HSE06-D3(BJ)//r2SCAN+rVV10 gives the reaction Ru(cymene)(chd·H)* + H2 → RuH(cymene)* + chd·H2 on Si(100)-(2×1), with one H on each dimer atom, carrying the product of Si-H* + Ru(cymene)(chd) → Si-Ru(cymene)(chd·H)* (lateral cell area: 1.18 nm²) (remark: not checked against measurements; a lower path may exist; the precursor's own reaction is doubtful; the saddle may be that of another motion) an activation barrier from the adsorbed state of 1.02 eV and an apparent barrier (transition state vs. separated reactants) of 0.93 eV.

rev-vdW-DF2//r2SCAN+rVV10 predicts that the reaction Ru(EtCp)* + H2 → RuH(EtCp)* + H* (with that H on an atom that held the fragment) on amorphous Ta₂O₅ at 4.7 OH·nm⁻² bearing the O-Ru(EtCp)* species left when Ru(EtCp)(NC4H4) reacts with O-H* and loses its pyrrolyl ligand as pyrrole (lateral cell area: 1.27 nm²) (remark: not checked against measurements; one patch of a glass that a learned potential made; the slab has a lower form) has an activation barrier from the adsorbed state of 1.23 eV, an apparent barrier (transition state vs. separated reactants) of 0.92 eV and a ΔEr for forming the adsorbed products from the non-interacting reactants of 0.33 eV.

RPBE//r2SCAN+rVV10 predicts that the reaction C6H6N* + H2 → aniline + H* at a full inhibitor layer of aniline (bound by aniline → C6H6N* + H*; 4.5 per nm²) on bare TiSi₂ (C54) (001) (lateral cell area: 1.57 nm²) (remark: r2SCAN+rVV10 missed its lab check on layers' densities and losses; the slab has a lower form) has an activation barrier from the adsorbed state of 0.97 eV and an apparent barrier (transition state vs. separated reactants) of 1.15 eV.

rev-vdW-DF2//r2SCAN+rVV10 gives the reaction Ru(EtCp)* + H2 → RuH(EtCp)* + H* (with that H on an atom that held the fragment) on hydroxylated monoclinic ZrO2(-111), with 4.5 bridging OH per nm², carrying the product of O-H* + Ru(EtCp)(dmpd) → O-Ru(EtCp)* + Hdmpd (lateral cell area: 1.33 nm²) (remark: not checked against measurements; a barrierless path may exist; includes a rearrangement of the surface; the adsorbed and transition states count from slightly different forms of the surface; the reference surface relaxed to a lower form; the surface rearranged as it relaxed) an activation barrier from the adsorbed state of 0.36 eV.

rev-vdW-DF2//r2SCAN+rVV10 predicts that the reaction Hf(OtBu)4 → C16H35HfO4* + H* (by C-H scission; Hf(OtBu)4 = tetrakis(tert-butoxo)hafnium) at a full inhibitor layer of (dimethylamino)trimethylsilane (bound by SiMe3(NMe2) → SiC5H14N* + ½ H2; 1.9 per nm²) on bare (0001) face of ruthenium (lateral cell area: 1.57 nm²) (remark: not checked against measurements; an unconfirmed saddle; the inhibitors move aside, over an unknown barrier) has an activation barrier from the adsorbed state of 1.40 eV.

HSE06-D3(BJ)//r2SCAN+rVV10 gives the reaction Mo(cht)(CO)2* + H2 → Mo(cht)(CO)(H2)* + CO on β-Si3N4(0001) with 6.0 OH and 6.0 NH per nm², carrying the product of Mo(cht)(CO)3 → Mo(cht)(CO)2* + CO (lateral cell area: 1.50 nm²) (remark: not checked against measurements; a lower path may exist; the precursor's own reaction is doubtful; the slab has a lower form) an activation barrier from the adsorbed state of 1.57 eV and an apparent barrier (transition state vs. separated reactants) of 1.48 eV.

RPBE//r2SCAN+rVV10 predicts that the reaction MoO2Cl2 → MoOCl2* + O* on Co(0001) precovered with one monolayer of H in threefold fcc hollows (lateral cell area: 0.84 nm²) (remark: r2SCAN+rVV10 missed its lab check on barriers; from a constrained structure, not a true saddle) has an activation barrier from the adsorbed state of 3.27 eV and an apparent barrier (transition state vs. separated reactants) of 3.53 eV.

optB88-vdW//r2SCAN+rVV10 gives the reaction Ru(tmm)(CO)3 → Ru(tmm)(CO)2* + CO (Ru(tmm)(CO)3 = tricarbonyl(trimethylenemethane)ruthenium) on GaN(0001) fully covered by OH and H₂O in a 3:1 ratio, one per top Ga site (lateral cell area: 1.05 nm²) (remark: r2SCAN+rVV10 missed its lab check on barriers; the polar slab has an unscreened field; the slab has a lower form) an activation barrier from the adsorbed state of 1.61 eV and an apparent barrier (transition state vs. separated reactants) of 1.00 eV.

rev-vdW-DF2//r2SCAN+rVV10 predicts that the reaction HfCpCl3 → C5H4Cl3Hf* + H* (by C-H scission, with the H going to the surface's N; HfCpCl3 = trichloro(cyclopentadienyl)hafnium) on clean distorted cubic-phase TaN(100) (lateral cell area: 1.54 nm²) (remark: r2SCAN+rVV10 missed its lab check on barriers; a structure isn't fully relaxed; its electronic state is in doubt; the ideal slab's distortion is peculiar to this cell) has an activation barrier from the adsorbed state of 1.30 eV and an apparent barrier (transition state vs. separated reactants) of -1.83 eV.

ωB97M-V//r2SCAN+rVV10 predicts that the reaction Mo(NtBu)2(NMe2)* + H2 → MoH(NtBu)2* + HNMe2 (with further changes of bonds) on amorphous TiO2 with 4.1 OH per nm², carrying the product of O-H* + Mo(NtBu)2(NMe2)2 → O-Mo(NtBu)2(NMe2)* + HNMe2 (1.46 nm² cell) (remark: not checked against measurements; one patch of a glass that a learned potential made; other bonds change too; the precursor's own reaction is doubtful) has an activation barrier from the adsorbed state of 0.44 eV, an apparent barrier (transition state vs. separated reactants) of 0.21 eV, a ΔEr for forming the adsorbed products from the non-interacting reactants of -1.01 eV, a reaction energy from the separated reactants to the separated products of 0.12 eV and a byproduct desorption energy, E_des of 1.12 eV.

RPBE//r2SCAN+rVV10 predicts that the reaction Si(OH)(OtBu)3 → C12H27O4Si* + H* (by O-H scission; Si(OH)(OtBu)3 = tris(tert-butoxy)(hydroxy)silane) on bare Cu(111) (1.48 nm² cell) (remark: r2SCAN+rVV10 missed its lab check on barriers) has an activation barrier from the adsorbed state of 1.41 eV and an apparent barrier (transition state vs. separated reactants) of 2.20 eV.

HSE06-D3(BJ)//r2SCAN+rVV10 predicts that the reaction C5H7O2* + H2O → Hacac + OH* at a full inhibitor layer of acetylacetone (enol) (bound by Hacac + OH* → C5H7O2* + H2O; 3.6 per nm²) on amorphous Al₂O₃ surface with an OH density of 7.2 nm⁻² (lateral cell area: 1.11 nm²) (remark: r2SCAN+rVV10 missed its lab check on layers' densities and losses; one patch of a glass that a learned potential made; the slab has a lower form; the top comes before the co-reactant splits) has an activation barrier from the adsorbed state of 1.35 eV and an apparent barrier (transition state vs. separated reactants) of 0.56 eV.